Simulation summary

Within LAK on r²SCAN geometries, an O atom (bonded to 4 In; 3.17 Å from the defect) at interstitial H (charge +1; as a hydroxyl; nearest metals In at 2.6 Å, In at 2.7 Å, In at 2.7 Å, In at 3.0 Å and In at 3.1 Å) in amorphous oxide with a metal composition of In:Ga:Zn = 4:1:1 (remark: such values missed their lab check; a learned potential made the glass) is found to have an oxygen-17 quadrupolar coupling C_Q of 3.04 MHz.

Within HSE06 on r²SCAN geometries, an O atom (bonded to 4 In; 2.22 Å from the defect) at interstitial H (charge -1; as H on metal; nearest metals In at 1.8 Å, In at 1.9 Å, In at 2.1 Å, Zn at 3.1 Å and In at 3.4 Å) in amorphous In-Zn oxide (In:Zn = 5:1) (remark: such values missed their lab check; a learned potential made the glass; the structure isn't a minimum in HSE06; usually not the lowest form at this charge) is found to have an oxygen-17 quadrupolar coupling C_Q of -2.53 MHz.

Within LAK on r²SCAN geometries, an O atom (bonded to 3 Ga; 3.33 Å from the defect) at an O vacancy (charge +2; the missing O was bonded to 3 Ga; nearest metals Ga at 1.6 Å, Ga at 2.5 Å, Ga at 2.7 Å, Ga at 3.2 Å and Ga at 3.3 Å) in Ga2O3 in the amorphous state (remark: such values missed their lab check; a learned potential made the glass) is found to have an oxygen-17 quadrupolar coupling C_Q of 5.35 MHz.

An O atom (bonded to 3 Ga; 3.82 Å from the defect) at an O vacancy holding one H (charge -1; as H on metal; the missing O was bonded to 2 Ga and 1 Zn; nearest metals Ga at 1.3 Å, Ga at 1.7 Å, Zn at 2.1 Å, Ga at 3.0 Å and Ga at 3.5 Å) in amorphous oxide with a metal composition of In:Ga:Zn = 1:4:1 was studied in HSE06 on r²SCAN geometries (remark: such values missed their lab check; a learned potential made the glass; metals trap two of the electrons, and in HSE06 such forms are almost never as stable as charge +1), where its oxygen-17 quadrupolar coupling C_Q equals 6.76 MHz.